First-principles data

Within HSE, MgH6Cu3O6Cl2 [P-3m1] is found to have a calculated widest gap near the Fermi level of 3.797 eV, a calculated gap between filled and empty levels of 3.797 eV and a largest spin moment on one atom of 0.768 μB.